With LAK on r2SCAN geometries, we obtain for an In atom (bonded to 6 O; 3.71 Å from the defect) at interstitial H (charge +1; as a hydroxyl; nearest metals Ga at 2.6 Å, In at 2.6 Å, Zn at 2.6 Å, Zn at 2.9 Å and Ga at 3.2 Å) in amorphous InGaZnO4 (remark: such values missed their lab check, which had only other elements; a learned potential made the glass; includes a lasting rearrangement of the glass) an indium-115 quadrupolar coupling C_Q of 218 MHz. With PBE0-D3(BJ), we obtain for the gas-phase reaction Al(CH3CH(CH2)CH3)2Cl → Al(CH3CH(CH2)CH3)(CH3)Cl + CH3CHCH2 (remark: the same calculation in ωB97M-V missed its lab check on main-group barriers) a ΔH‡(298 K), single step of 142.7 kJ/mol and a ΔS‡ at 298 K and 1 bar for one step of -12 J/(mol K). Calculations on Al-O bond scission by aqueous HF2⁻ in Al(OH)2(H2O)-OSi(OH)3 (a model cluster for Al silicate) (3 added explicit waters, c(etchant) = 1 mol/L, via initial addition of the new group to the metal) with ωB97M-V/C-PCM//B3LYP-D4 (remark: this method missed its lab check; the metal has fewer neighbors than in many solids, so may react far more easily than its film; the metal may hold too few waters; ωB97M-V's barriers on metals are below measured ones; forms with a further bridge, which can be much lower, were left out) yield a Gibbs free energy barrier at 25 °C (largest rise from the reactants or any preceding minimum) of 66.7 kJ/mol and a base-10 logarithm of the per-bond Eyring rate in s⁻¹ at 25 °C and an etchant concentration of 1 mol L⁻¹ of 1.1. With rev-vdW-DF2, we obtain for 1,3-CHD/Ru(0001) (1.59 nm² cell, chd: 1,3-cyclohexadiene) a work function at a coverage of 2.5 per nm² of 3.67 eV, a mean Bader partial charge summed over each adsorbate, at 2.5 adsorbates per square nanometer of -0.48 e, a work function at a coverage of 4.4 per nm² of 3.41 eV and a mean Bader partial charge summed over each adsorbate, at 4.4 adsorbates per square nanometer of -0.36 e.